HSE06 on r2SCAN+rVV10 geometries run on a free-standing (100) film of 6 cation layers cut from cubic (fluorite, Fm-3m) CeO2, with 3 HF taken up on each face per 29 Å² cell (remark: not checked against measurements; some molecules are loosely bound and turn easily; sensitive to the arrangement of H; the k-mesh can miss a band edge) finished: electron affinity from the bulk CBM, averaged over both surfaces = 4.94 eV
r2SCAN+rVV10 run on unsupported (111) nanosheet comprising 5 cationic layers of m-Hf0.5Zr0.5O2 (P21/c), Hf/Zr alternating plane by plane, after adsorption of 3 NH3 per side per 49 Å² cell (remark: not checked against measurements; sensitive to the arrangement of H; the k-mesh can miss a band edge) finished: electron affinity from the bulk CBM, averaged over both surfaces = 0.23 eV
r2SCAN+rVV10 run on free-standing GeO2(110) (α-PbO2-type parent phase, Pbcn, No. 60, thickness of 2 cation layers), indexing cell: 4.3 × 5.3 × 4.8 Å, adsorbates: none (remark: not checked against measurements; the k-mesh can miss a band edge) finished: electron affinity from the bulk CBM, averaged over both surfaces = 5.53 eV
r2SCAN+rVV10 run on slab model of the orthorhombic Pca21 HfO2 (111) surface (free-standing, 2 cation layers), c as the polar axis, 4 O removed from each side per 45 Å² cell, 2 F added for every O removed (remark: not checked against measurements; it may have no barrier to the lower form; only metastable; the k-mesh can miss a band edge) finished: electron affinity of the P+ face measured from the bulk E_C = 4.85 eV, electron affinity E_vac − E_C (bulk E_C, surface with negative bound polarization charge) = 5.26 eV